Simulation summary

GdOSbZn [P4/nmm, tetragonal] by r2SCAN meta-GGA → quadrupole coupling size (Zn) 2.51 MHz, highest NQR line (Zn) 0.752 MHz, field gradient Vzz (Sb) 6.66 ×10²¹ V/m², field gradient's asymmetry (Sb) 0.00, quadrupole coupling size (Sb) 87.4 MHz, highest NQR line (Sb) 26.2 MHz
B$_{2}$CrO$_{4}$ [C2/c, monoclinic] by r2SCAN+U → quadrupole coupling size (B) 0.622 MHz, highest NQR line (B) 0.343 MHz
Cl$_{4}$I$_{2}$PtRb$_{2}$ [I4/mmm, tetragonal] by r2SCAN+rVV10 → quadrupole coupling size (I) 1396 MHz, highest NQR line (I) 419 MHz, field gradient Vzz (Cl) 25.8 ×10²¹ V/m², field gradient's asymmetry (Cl) 0.10, quadrupole coupling size (Cl) 50.9 MHz, highest NQR line (Cl) 25.5 MHz
KSc(SO4)2 [P-3m1] by r2SCAN meta-GGA → quadrupole coupling size (Sc) 0.187 MHz, highest NQR line (Sc) 0.040 MHz, field gradient Vzz (S) -3.64 ×10²¹ V/m², field gradient's asymmetry (S) 0.00, quadrupole coupling size (S) 6.11 MHz, highest NQR line (S) 3.05 MHz
Cl$_{3}$Cs$_{2}$IPt [Amm2, orthorhombic] by r2SCAN+rVV10 → quadrupole coupling size (I) 1070 MHz, highest NQR line (I) 320 MHz
ZrNF [R-3m] by r2SCAN meta-GGA → quadrupole coupling size (N) 0.161 MHz, highest NQR line (N) 0.121 MHz, field gradient Vzz (F) 2.22 ×10²¹ V/m², field gradient's asymmetry (F) 0.00
As$_{2}$KNaPb$_{2}$ [P3m1, trigonal] by r2SCAN+rVV10 → quadrupole coupling size (Na) 0.501 MHz, highest NQR line (Na) 0.251 MHz
N$_{3}$NbTi$_{2}$ [Immm, orthorhombic] by r2SCAN meta-GGA → quadrupole coupling size (Nb) 27.1 MHz, highest NQR line (Nb) 4.48 MHz
Bi$_{2}$GaInO$_{6}$ [P2$_{1}$/c, monoclinic] by r2SCAN meta-GGA → quadrupole coupling size (In) 60.2 MHz, highest NQR line (In) 9.61 MHz, field gradient Vzz (Ga) 0.99 ×10²¹ V/m², field gradient's asymmetry (Ga) 0.80, quadrupole coupling size (Ga) 4.08 MHz, highest NQR line (Ga) 2.25 MHz
HfNbNi$_{6}$ [P-6m2, hexagonal] by r2SCAN meta-GGA → quadrupole coupling size (Nb) 46.4 MHz, highest NQR line (Nb) 7.74 MHz
HgK$_{2}$S$_{4}$Ti [I-4, tetragonal] by r2SCAN+rVV10 → quadrupole coupling size (S) 11.6 MHz, highest NQR line (S) 5.90 MHz
BaBr$_{6}$PbRb$_{2}$ [P2$_{1}$/c, monoclinic] by r2SCAN+rVV10 → quadrupole coupling size (Ba) 8.86 MHz, highest NQR line (Ba) 4.72 MHz, field gradient Vzz (Pb) 3.32 ×10²¹ V/m², field gradient's asymmetry (Pb) 0.49
AlNScTi$_{2}$ [P4/mmm, tetragonal] by r2SCAN meta-GGA → quadrupole coupling size (Ti) 58.1 MHz, highest NQR line (Ti) 12.3 MHz, field gradient Vzz (Al) 0.32 ×10²¹ V/m², field gradient's asymmetry (Al) 0.00, quadrupole coupling size (Al) 1.13 MHz, highest NQR line (Al) 0.340 MHz
Cr$_{2}$NiRh$_{9}$ [P4/mmm, tetragonal] by r2SCAN meta-GGA → quadrupole coupling size (Ni) 1.82 MHz, highest NQR line (Ni) 0.912 MHz
Ag$_{2}$S$_{4}$ThTl$_{2}$ [C2/m, monoclinic] by r2SCAN+rVV10 → quadrupole coupling size (Th) 1342 MHz, highest NQR line (Th) 382 MHz
MoNb [Imma, orthorhombic] by r2SCAN meta-GGA → quadrupole coupling size (Mo) 0.816 MHz, highest NQR line (Mo) 0.244 MHz
CrFe$_{2}$MnN [P4/mmm, tetragonal] by r2SCAN meta-GGA → quadrupole coupling size (Mn) 20.5 MHz, highest NQR line (Mn) 6.14 MHz, field gradient Vzz (Fe) 4.58 ×10²¹ V/m², field gradient's asymmetry (Fe) 0.80, field gradient Vzz (N) -1.93 ×10²¹ V/m², field gradient's asymmetry (N) 0.00
AsCrRh$_{5}$ [P4/mmm, tetragonal] by r2SCAN meta-GGA → quadrupole coupling size (As) 24.9 MHz, highest NQR line (As) 12.4 MHz
Ba2Cu2Ga [R-3m] by r2SCAN+rVV10 → quadrupole coupling size (Cu) 35.6 MHz, highest NQR line (Cu) 17.8 MHz, field gradient Vzz (Ga) 6.48 ×10²¹ V/m², field gradient's asymmetry (Ga) 0.00, quadrupole coupling size (Ga) 26.8 MHz, highest NQR line (Ga) 13.4 MHz
B$_{6}$Cr$_{2}$Th [Immm, orthorhombic] by r2SCAN meta-GGA → quadrupole coupling size (Cr) 20.9 MHz, highest NQR line (Cr) 10.9 MHz
Ti3InN [Pm-3m] by r2SCAN meta-GGA → quadrupole coupling size (In) 4.69 MHz, highest NQR line (In) 0.782 MHz, field gradient Vzz (N) -1.67 ×10²¹ V/m², field gradient's asymmetry (N) 0.00, quadrupole coupling size (N) 0.827 MHz, highest NQR line (N) 0.620 MHz
AsRb$_{2}$SbSn$_{2}$ [P3m1, trigonal] by r2SCAN+rVV10 → quadrupole coupling size (As) 86.1 MHz, highest NQR line (As) 43.1 MHz
LaPd9In2 [P4/mmm] by r2SCAN meta-GGA → quadrupole coupling size (In) 20.5 MHz, highest NQR line (In) 3.42 MHz
rutile O$_{2}$V [P4$_{2}$/mnm, tetragonal] by r2SCAN+U → quadrupole coupling size (O) 1.62 MHz, highest NQR line (O) 0.481 MHz
Au$_{6}$Ga$_{2}$Zn [C2/m, monoclinic] by r2SCAN meta-GGA → quadrupole coupling size (Ga) 22.1 MHz, highest NQR line (Ga) 11.2 MHz
Br$_{4}$CsNaSn [P2$_{1}$/m, monoclinic] by r2SCAN+rVV10 → quadrupole coupling size (Na) 1.57 MHz, highest NQR line (Na) 0.844 MHz, field gradient Vzz (Sn) -9.65 ×10²¹ V/m², field gradient's asymmetry (Sn) 0.15
AuLaPtSr [Amm2, orthorhombic] by r2SCAN meta-GGA → quadrupole coupling size (La) 25.1 MHz, highest NQR line (La) 5.08 MHz
Ca$_{2}$FeMgO$_{6}$ [C2/m, monoclinic] by r2SCAN+U → quadrupole coupling size (Mg) 0.782 MHz, highest NQR line (Mg) 0.223 MHz, field gradient Vzz (Fe) -0.21 ×10²¹ V/m², field gradient's asymmetry (Fe) 0.62
SrCuBi [P63/mmc] by r2SCAN+rVV10 → quadrupole coupling size (Cu) 36.8 MHz, highest NQR line (Cu) 18.4 MHz, field gradient Vzz (Bi) -17.1 ×10²¹ V/m², field gradient's asymmetry (Bi) 0.00, quadrupole coupling size (Bi) 174 MHz, highest NQR line (Bi) 29.0 MHz
CaCoNpO6 [P-31c] by r2SCAN+U → quadrupole coupling size (Co) 22.8 MHz, highest NQR line (Co) 4.89 MHz, field gradient Vzz (Np) 28.9 ×10²¹ V/m², field gradient's asymmetry (Np) 0.00, field gradient Vzz (O) 5.51 ×10²¹ V/m², field gradient's asymmetry (O) 0.97
La3BiO2 [I4/mmm] by r2SCAN meta-GGA → quadrupole coupling size (O) 0.677 MHz, highest NQR line (O) 0.203 MHz
CoNaNbSe$_{3}$ [P2$_{1}$/m, monoclinic] by r2SCAN meta-GGA → quadrupole coupling size (Co) 55.5 MHz, highest NQR line (Co) 11.1 MHz, field gradient Vzz (Nb) -5.53 ×10²¹ V/m², field gradient's asymmetry (Nb) 0.35, quadrupole coupling size (Nb) 42.8 MHz, highest NQR line (Nb) 7.07 MHz